Computed values

BEEF-vdW on rev-vdW-DF2 geometries gives an ordered monolayer of the thiol C12H23F3S (R-SH → RS* + ½ H2, R = 12,12,12-trifluorododecyl) on clean Ni(111) (3.21 × 10¹⁴ molecules/cm², 1 per cell) (remark: not checked against measurements; uncertain by about 0.2 μB) a change in spin moment of the ferromagnetic slab upon adsorption of -0.6 μB per molecule.
r²SCAN+rVV10 on rev-vdW-DF2 geometries gives an ordered monolayer of the carboxylic acid C12H22O2 (R-COOH → RCOO* + ½ H2, R = undec-10-enyl) on bare Co(0001) (5.44 molecules per nm², 2 per cell) (remark: not checked against measurements; uncertain by about 0.2 μB) a change in spin moment of the ferromagnetic slab upon adsorption of 0.2 μB per molecule.